DFT results

When the (100) surface of IrGe (space group Pnma) (8.3 Å film) is calculated with SOGGA, the D(E) averaged from about 0.2 eV below to about 0.2 eV above E_F is 0.703 states/eV per atom.
We ran r2SCAN+rVV10 on a (110)-oriented surface of MnAu2Zn intermetallic (space group Fm-3m) (8.9 Å thick film) and found that its D(E) averaged from about 0.2 eV below to about 0.2 eV above E_F is 0.391 states/eV per atom and its largest atomic spin magnetic moment is 4.465 μB.
When a (100)-oriented surface of barium lanthanum oxide Ba4LaO5 (space group I4) (4.3 Å thick film) is calculated with WC, the D(E) averaged from about 0.2 eV below to about 0.2 eV above E_F is 0.340 states/eV per atom.
We ran DFT (PBEsol) on MgAu5Cu4 intermetallic (space group P4/mmm) and found that its D(E) averaged from about 0.2 eV below to about 0.2 eV above E_F is 0.311 states/eV per atom, its c11 is 143.8 GPa, its c12 is 150.9 GPa, its c13 is 137.7 GPa, its c33 is 168.7 GPa and its c44 is 66.40 GPa.
When Y3Ru2In intermetallic (space group P4/mmm) is calculated with EV93, the D(E) averaged from about 0.2 eV below to about 0.2 eV above E_F is 0.528 states/eV per atom.
When a (100)-oriented surface of Sc2Pt5Zn intermetallic (space group Pbam) (13.9 Å thick film) is calculated with r2SCAN meta-GGA, the D(E) averaged from about 0.2 eV below to about 0.2 eV above E_F is 0.285 states/eV per atom.
When the (110) surface of SrMg2Y (space group P4/mmm) (8.4 Å film) is calculated with r2SCAN+SOC, the D(E) averaged from about 0.2 eV below to about 0.2 eV above E_F is 1.353 states/eV per atom.
We ran HSE12s on Hf3Co2Au3 (space group P-62m) and found that its D(E) averaged from about 0.2 eV below to about 0.2 eV above E_F is 0.406 states/eV per atom.
We ran HSE06 hybrid DFT on Fe6Ga (space group R-3m) and found that its D(E) averaged from about 0.2 eV below to about 0.2 eV above E_F is 0.442 states/eV per atom, its spin polarization near the Fermi level is -48.01 % and its largest atomic spin magnetic moment is 3.013 μB.
We ran HSE06 hybrid DFT on the (10-10) surface of Hf2As (space group P-62m) (18.7 Å film) and found that its D(E) averaged from about 0.2 eV below to about 0.2 eV above E_F is 0.419 states/eV per atom.
We ran DFT-LDA on the (10-10) surface of Y6AlTe2 (space group P-62m) (14.2 Å film) and found that its D(E) averaged from about 0.2 eV below to about 0.2 eV above E_F is 1.279 states/eV per atom.
We ran r2SCAN meta-GGA on a (110)-oriented surface of Hf2CrIn intermetallic (space group P4/mmm) (4.6 Å thick film) (remark: doubtful) and found that its D(E) averaged from about 0.2 eV below to about 0.2 eV above E_F is 1.042 states/eV per atom.
When CaLaZnIn intermetallic (space group F-43m) is calculated with DFT-LDA, the D(E) averaged from about 0.2 eV below to about 0.2 eV above E_F is 0.559 states/eV per atom and the Fermi-surface average of v_F is 4.220 10⁵ m/s.
When a (110) film of CuAl5 (about 9 Å thick ({111} on the underlying cubic axes), with Ga for the outermost Al) is calculated with HSE06 hybrid DFT, the D(E) averaged from about 0.2 eV below to about 0.2 eV above E_F is 0.332 states/eV per atom.
When the AlNSiTi (10-10) surface (space group P63mc) (12.3 Å thick film) is calculated with DFT (PBEsol) (remark: doubtful: the cells may differ in a second way, such as a distortion that only some of them made, so their differences needn't come from the stated change), the D(E) averaged from about 0.2 eV below to about 0.2 eV above E_F is 0.496 states/eV per atom.
When the strontium ruthenium zinc phosphide SrRuZnP (space group P4/nmm) is calculated with HSE06 hybrid DFT, the D(E) averaged from about 0.2 eV below to about 0.2 eV above E_F is 0.330 states/eV per atom.
We ran HSE12s on IrNiCu2 (space group P4mm) and found that its D(E) averaged from about 0.2 eV below to about 0.2 eV above E_F is 0.651 states/eV per atom and its Fermi-surface average of v_F is 3.945 10⁵ m/s.
When a (010)-oriented surface of yttrium niobium oxide YNb2O6 (space group C2/m) (5.7 Å thick film) is calculated with r2SCAN meta-GGA, the D(E) averaged from about 0.2 eV below to about 0.2 eV above E_F is 0.262 states/eV per atom.
We ran DFT-LDA on a thin film exposing the (100) face of strontium zinc arsenide SrZn2As2 (~8 Å thick, indexed on the ordered crystal's axes, outermost As replaced by Bi) and found that its D(E) averaged from about 0.2 eV below to about 0.2 eV above E_F is 0.353 states/eV per atom.
When DyHg intermetallic (space group Pm-3m) is calculated with HSE06 hybrid DFT, the D(E) averaged from about 0.2 eV below to about 0.2 eV above E_F is 3.200 states/eV per atom, the spin polarization near the Fermi level is -82.90 % and the largest atomic spin magnetic moment is 4.851 μB.
When a (010)-oriented surface of barium silver nitride Ba4Ag2N (space group P21/m) (11.5 Å thick film) is calculated with MS-PBEl (remark: doubtful: the cells may differ in a second way, such as a distortion that only some of them made, so their differences needn't come from the stated change), the D(E) averaged from about 0.2 eV below to about 0.2 eV above E_F is 0.854 states/eV per atom.
When the (100) surface of ScZr2Zn5 (space group I4/mmm) (6.6 Å film) is calculated with HISS, the D(E) averaged from about 0.2 eV below to about 0.2 eV above E_F is 0.531 states/eV per atom.
We ran optPBE-vdW on a (010)-oriented surface of Ag5In2Sn2 intermetallic (space group P-1) (10.1 Å thick film) (remark: doubtful) and found that its D(E) averaged from about 0.2 eV below to about 0.2 eV above E_F is 0.274 states/eV per atom.
When a (010)-oriented surface of VMo3 intermetallic (space group Immm) (4.4 Å thick film) is calculated with N12, the D(E) averaged from about 0.2 eV below to about 0.2 eV above E_F is 1.358 states/eV per atom.